DFT results

- BCl3 on 1 ML H-capped 4H-SiC(0001) (one H atop each top Si), not dissociated, surface concentration 1.02E14 cm-2: r2SCAN+rVV10 min. nonbonded d(Cl···H), Cl in adsorbate, H in surface 3.20 Å, largest change in boron-chlorine bond length on adsorption 0.001 Å
- SiH2Cl2 adsorbed on CH3-terminated Si(111), with one CH3 on each top Si atom, not dissociated, surface concentration 0.87E14 cm-2: r2SCAN+rVV10 min. nonbonded d(Cl···H), Cl in adsorbate, H in surface 3.09 Å, largest change in silicon-chlorine bond length on adsorption 0.002 Å, largest change in silicon-hydrogen bond length on adsorption -0.001 Å